Calculated properties

We ran rVV10 on ordered TiS<sub>1.5</sub>Te<sub>0.5</sub> (space group P3m1, trigonal) and found that its ΔE<sub>f</sub> is -1.24 eV atom⁻¹.
We ran WC on Cu<sub>4</sub>InMg (space group F-43m, cubic) and found that its density of states within about 0.2 eV of the Fermi energy is 0.456 states/eV per atom.
When GaZnCa<sub>2</sub> (space group Fm-3m, cubic) (in the unit cell of Ca<sub>2</sub>AuGa) is calculated with DFT-r2SCAN, the average nearest-neighbor distance is 3.141 Å and the average nearest-neighbor distance at the 8-coordinate Zn site is 3.141 Å.
We ran optB86b-vdW on PdCuNiSn2 (space group P3m1) and found that its density of states within about 0.2 eV of the Fermi energy is 0.354 states/eV per atom.
When Ag<sub>3</sub>Mg<sub>5</sub> (space group Cmmm, orthorhombic) is calculated with TM (remark: doubtful: it includes the strain energy of another functional's geometry), the ΔE<sub>f</sub> is -0.12 eV atom⁻¹.
We ran DFT-r2SCAN on ZnY<sub>3</sub> (space group P4/mmm, tetragonal) and found that its density of states within about 0.4 eV of the Fermi energy is 1.206 states/eV per atom.
We ran DFT-HSE06 on AlIr (space group Pm, monoclinic) and found that its density of states within about 0.2 eV of the Fermi energy is 0.302 states/eV per atom.
We ran DFT-HSE06 on RhPdAs (space group P4/nmm) and found that its bulk elastic modulus is 171 GPa.
We ran TM on AlIn<sub>2</sub>P<sub>2</sub>As (space group P3m1, trigonal) (-4.5% equibiaxial strain in (0001), other strain components zero) and found that its elastic strain energy is 58.51 meV atom⁻¹ and its mean in-plane stress σ<sub>∥</sub> (positive = tensile) is -9.328 GPa.
When Ni<sub>3</sub>SbSn<sub>2</sub> (space group P6/mmm, hexagonal) is calculated with DFT-PBEsol, the mean atomic volume is 16.9 Å³ per atom.
When ordered AgGaSe0.5S0.5Te (space group #5) ((001) plane strained biaxially by -0.5%) is calculated with DFT-PBEsol, the lowest Γ-point phonon frequency excluding acoustic modes (imaginary reported as negative) is 25.58 cm-1.
When NiRh<sub>2</sub>Ti (space group P4/mmm, tetragonal) is calculated with DFT-PBEsol, the density of states within about 0.2 eV of the Fermi energy is 0.907 states/eV per atom, the Fermi-surface average of v<sub>F</sub> is 3.384 10⁵ m/s, the polycrystalline shear modulus in the Voigt-Reuss-Hill approximation is 128.1 GPa, the Young's modulus (Voigt–Reuss–Hill average) is 327.1 GPa, the c<sub>11</sub> is 373.6 GPa and the c<sub>12</sub> is 170.0 GPa.
When Ir<sub>3</sub>TaTi<sub>4</sub> (space group I4/mmm, tetragonal) is calculated with DFT-HSE06 (remark: doubtful: it includes the strain energy of another functional's geometry), the ΔE<sub>f</sub> is -0.84 eV atom⁻¹.
When GeSi<sub>3</sub>C<sub>3</sub>Sn (space group Pm, monoclinic) is calculated with PET-OMAD-S (machine-learned potential), the polycrystalline shear modulus in the Voigt-Reuss-Hill approximation is 89.64 GPa, the Young's modulus (Voigt–Reuss–Hill average) is 222.3 GPa, the VRH Poisson's ratio is 0.240, the theoretical Vickers hardness (H<sub>v</sub>, empirical model) is 13.54 GPa, the polycrystalline P-wave velocity is 7.487 km s⁻¹ and the polycrystalline transverse sound velocity is 4.380 km s⁻¹.
When 2H-CuYO<sub>2</sub> (sheared by +2.4% between the [11-20] and [1-100] axes) is calculated with DFT-r2SCAN, the lowest Γ-point phonon frequency excluding acoustic modes (imaginary reported as negative) is 38.30 cm-1, the ⟨ε<sub>∞</sub>⟩ is 4.639 and the n<sub>avg</sub> (long-wavelength limit, mean over directions) is 2.154.
When In<sub>4</sub>Sc<sub>3</sub>Lu (space group I4/mmm, tetragonal) is calculated with r2SCAN+SOC, the ΔE<sub>f</sub> is -0.54 eV atom⁻¹.
We ran HSE12 on SnLi<sub>2</sub>K<sub>2</sub>Se<sub>4</sub> (space group C2/m, monoclinic) and found that its lowest Γ-point phonon frequency excluding acoustic modes (imaginary reported as negative) is 66.60 cm-1.
When CaInAl (space group P-62m) is calculated with DFT-r2SCAN, the mass density is 4.045 g/cm3, the average nearest-neighbor distance is 2.979 Å, the unit cell dimension a is 7.686 Å, the cell length c is 4.378 Å and the average nearest-neighbor distance at the 12-coordinate In site is 3.281 Å.
We ran rSCAN on NiRh<sub>2</sub>Ta (space group P4/mmm, tetragonal) (remark: doubtful: it includes the strain energy of another functional's geometry) and found that its ΔE<sub>f</sub> is -0.53 eV atom⁻¹.
When GaNb<sub>2</sub>Sb<sub>3</sub> (space group P-4m2, tetragonal) is calculated with PET-OMAD-S (machine-learned potential), the mean atomic volume is 20.0 Å³ per atom.
When CaSnF6 (space group P312) is calculated with DD-RSH-CAM, the computed band gap is 12.80 eV.
We ran DFT-PBEsol on Hg5S2SeTe2 (space group I-4m2) (remark: doubtful: two programs disagree under PBEsol) and found that its VRH Poisson's ratio is 0.374.
We ran DFT-HSE06 on InMg<sub>2</sub>NaSe<sub>2</sub>S<sub>2</sub> (space group Fmm2, orthorhombic) and found that its computed band gap is 3.15 eV.
When AlInMgSe<sub>4</sub> (space group I-4, tetragonal) (+1% equibiaxial strain in (110)) is calculated with DFT-PBEsol (remark: without LO-TO splitting), the ω<sub>max</sub>(Γ) is 359 cm-1.
We ran DD-r2SCANH+SOC on Zn2HfSnO6 (space group R3) and found that its computed band gap is 5.27 eV.
When MgLa2GaN (space group P4/mmm) is calculated with DFT-HSE06, the density of states within about 0.2 eV of the Fermi energy is 0.202 states/eV per atom, the polycrystalline shear modulus in the Voigt-Reuss-Hill approximation is 50.69 GPa, the Young's modulus (Voigt–Reuss–Hill average) is 124.2 GPa, the c<sub>11</sub> is 155.0 GPa, the c<sub>12</sub> is 28.15 GPa and the c<sub>13</sub> is 51.14 GPa.
When CsVS2 (space group C2/c) is calculated with DFT-r2SCAN, the net magnetic moment μ is 0.50 μ_B/atom.
When Eu2FeH6 (space group Fm-3m) (+1% biaxial strain in the (001) plane) is calculated with DFT-HSE06, the net magnetic moment μ is 1.56 μ_B/atom.
When Sc<sub>2</sub>Hg<sub>2</sub>Au<sub>2</sub>TeS<sub>5</sub> (space group P1, triclinic) is calculated with WC (remark: doubtful: it includes the strain energy of another functional's geometry), the ΔE<sub>f</sub> is -0.67 eV atom⁻¹.
We ran DFT (LDA) on GeSi<sub>6</sub>C (space group R3m, rhombohedral) (at 5 GPa) and found that its mean atomic volume is 17.0 Å³ per atom.
We ran DFT-HSE06 on Zn<sub>2</sub>Ag<sub>4</sub>Y (space group I4/mmm, tetragonal) and found that its ΔE<sub>f</sub> is -0.19 eV atom⁻¹.
We ran DFT-PBEsol on WHgZnO<sub>4</sub> (space group Cc, monoclinic) and found that its ΔE<sub>f</sub> is -1.60 eV atom⁻¹.